[HSE] ferroelectric orthorhombic HfO₂, O vacancy next to an O vacancy (VO–VO), in its lowest form at each charge (remark: the supercell may bias an open shell's anisotropy; not checked against measurements): dΔE_f/dε for (001) in-plane biaxial strain (positive in tension), q = +1, εF = 0 at the VBM = 33 meV/%, formation energy change per unit tensile strain under [100] uniaxial stress, q = +1, EF at the valence band maximum = 10 meV/%